Crystal	Space group	System	Theory	Remark	Surface formation energy with respect to the bulk and H2 molecules [J m⁻²]
diamond cubic Si	Fd-3m	(001) surface, 12.3 Å film, hydrogen-capped	SCAN	doubtful: it includes the strain energy of another functional's geometry	0.440
SiGe	C2/m	(001) facet, 20.1 Å thick hydrogen-passivated film	GGA-PBEsol	-	0.396
BC8 germanium	-	(110) facet, 4.9 Å thick hydrogen-passivated film	GGA-PBEsol	-	0.372
3C-silicon carbide	-	(110) facet, 4.6 Å thick hydrogen-passivated film	SevenNet-l3i5 (machine-learned potential)	-	-0.127